First-principles data

Compound	Space group	Case	Method	Remark	ε_s	expt.
Ca₂OBrI	C2/m, No. 12	-	r2SCAN+D4	-	7.2	-
Sr₂MgTeO₆	C2/m, No. 12	-	r2SCAN+D3(BJ)-ATM	-	13.9	-
barium vanadium oxide (Ba₂V₂O₇)	C2/m, No. 12	-	DFT (PBEsol)	-	10.0	Ba2V2O7 (P-1): static permittivity = 7 (ceramic, at microwave frequency)
barium aluminum niobium oxide (Ba₂AlNbO₆)	Fm3̄m, No. 225	-	DFT (PBEsol)	doubtful: two programs disagree under PBEsol	26.4	-
Ca₂GeSiN₄	I4̄, No. 82	-	DFT (PBEsol)	-	15.2	-
La₂Br₄ICl	Amm2, No. 38	-	DFT (PBEsol)	-	8.7	-
ordered Rb₀.₅Cs₀.₅Br	R3̄m, No. 166	-	DFT (PBEsol)	-	5.6	-
Cd₅ZnS₄Se₂	Pmm2, No. 25	-	DFT (PBEsol)	doubtful	10.4	-
MgPb2SSe2	Cmc21	-	r2SCAN meta-GGA	-	44.0	-
KGaSiS₄	I4̄, No. 82	-	r2SCAN meta-GGA	-	7.2	-
silver strontium tin chloride (Ag₂SrSnCl₆)	R3, No. 146	-	r2SCAN meta-GGA	-	13.0	-
Bi₂Si₂O₇	C2/m, No. 12	-	DFT (PBEsol)	-	17.0	-
barium platinum hydride (Ba₂PtH₄)	I4/mmm, No. 139	same cell size and shape as Sr₂PtH₄	DFT (PBEsol)	-	13.2	-
BNbO₄	F4̄3m, No. 216	-	r2SCAN+D3(BJ)-ATM	-	5.4	-
InTaO4	C2/m	+0.75% uniaxial strain along [010]	r2SCAN meta-GGA	-	15.3	-
Li2PbGeTe2SSe	Cm	-	DFT (PBEsol)	doubtful	30.4	-